## TiNiZnIn (F-43m), neutral titanium on the nickel site (TiNi), 32-atom cell, from the pure elements
GAM results
remark: doubtful: it includes the strain energy of another functional's geometry
E_form: 1.4 eV

## KScSe2 (R-3m), neutral selenium self-interstitial (Se_i), 28-atom cell, from the pure elements
vdW-DF-cx results
remark: doubtful: it includes the strain energy of another functional's geometry
E_form: 1.6 eV

## BePbZn6S8 (Cm), neutral beryllium on the zinc site (BeZn) (site 3 of 6), 32-atom cell, from the pure elements
PBEsol results
E_form: -0.3 eV

## Ti5Nb3C4 (Cm), neutral C vacancy (site 1 of 3), 24-atom cell, from the pure elements
HSE06 results
remark: doubtful: it includes the strain energy of another functional's geometry
E_form: 3.0 eV

## Fe4CoNi3B4 (Amm2), neutral boron on the iron site (BFe) (next to 4 B, 1 Co, 3 Fe and 7 Ni), 36-atom cell, from the pure elements
r2SCAN results
E_form: 1.7 eV

## TiNbV4 (F-43m), neutral V-on-Nb antisite, 24-atom cell, from the pure elements
PBEsol results
E_form: 0.5 eV

## Ba2CdSb2 (Cmc21), neutral vacancy on the barium sublattice (VBa) (7-fold site), 30-atom cell, from the pure elements
PET-OMat-S (machine-learned potential) results
E_form: 3.5 eV

## BaMnPF (P4/nmm), neutral interstitial hydrogen (H_i), 32-atom cell, from the pure elements
SOGGA11 results
remark: doubtful: it includes the strain energy of another functional's geometry
E_form: 0.7 eV

## MgRuIrGe (F-43m), neutral Ru-on-Ir antisite, 32-atom cell, from the pure elements
optB88-vdW results
remark: doubtful: it includes the strain energy of another functional's geometry
E_form: 0.6 eV

## ordered Ta0.125Nb0.875 (I4/mmm), neutral interstitial nitrogen (N_i), 32-atom cell, Ta-rich
HSE06 results
remark: doubtful: it includes the strain energy of another functional's geometry
E_form: -2.9 eV

## Cu2HgSiS2Se2 (C2), neutral vacancy on the sulfur sublattice (VS), 32-atom cell, from the pure elements
HSE06 results
remark: doubtful: it includes the strain energy of another functional's geometry
E_form: 2.2 eV

## TaW3Mo2N6 (P3m1), neutral vacancy on the nitrogen sublattice (VN) (site 6 of 6), 48-atom cell, from the pure elements
HSE06 results
remark: doubtful: it includes the strain energy of another functional's geometry
E_form: 1.1 eV

## MgMnSi (P4/nmm), neutral vacancy on the manganese sublattice (VMn), 24-atom cell, from the pure elements
SevenNet-0 (machine-learned potential) results
E_form: 0.7 eV

## Zr4Sn2CN (P-3m1), neutral Sn-on-Zr antisite (next to 3 C), 32-atom cell, from the pure elements
HSE06 results
remark: doubtful: it includes the strain energy of another functional's geometry
E_form: 4.6 eV

## KSr2InBr6 (R3), neutral vacancy on the strontium sublattice (VSr) (site 1 of 2), 30-atom cell, from the pure elements
r2SCAN results
E_form: 5.1 eV

## Sc3Pd2NiSn3 (P-62m), neutral Sc interstitial, 27-atom cell, from the pure elements
PET-OMat-S (machine-learned potential) results
E_form: 3.2 eV

## Au2AgSn (P4/mmm), neutral vacancy on the gold sublattice (VAu), 32-atom cell, from the pure elements
r²SCAN+rVV10 results
remark: doubtful: it includes the strain energy of another functional's geometry
E_form: 0.7 eV

## CaAuAl (Pnma), neutral gold on the calcium site (AuCa), 24-atom cell, from the pure elements
BEEF-vdW results
remark: doubtful: it includes the strain energy of another functional's geometry
E_form: 1.1 eV

## cubic perovskite strontium ferrate(IV) (Pm-3m), neutral vacancy on the oxygen sublattice (VO), 35-atom cell, from the pure elements
HSE06 results
remark: doubtful: it includes the strain energy of another functional's geometry
E_form: -0.2 eV

## Ni2GaS3 (Cc), neutral S-on-Ni antisite (site 1 of 2), 36-atom cell, from the pure elements
rMS-RPBEl results
remark: doubtful: it includes the strain energy of another functional's geometry
E_form: 1.9 eV

## Pd4Cu3As (I4/mmm), neutral vacancy on the arsenic sublattice (VAs), 32-atom cell, from the pure elements
r²SCAN+D3(BJ)-ATM results
E_form: 1.4 eV

## Hg3S2F2 (I213), neutral fluorine self-interstitial (F_i), 28-atom cell, from the pure elements
r2SCAN results
E_form: -0.2 eV

## HfTiNi2Cu2Ga2 (P-4m2), neutral Hf vacancy, 32-atom cell, from the pure elements
PBEsol results
E_form: 1.0 eV

## AgF2H (R-3m), neutral vacancy on the fluorine sublattice (VF), 32-atom cell, from the pure elements
r2SCAN results
E_form: 4.2 eV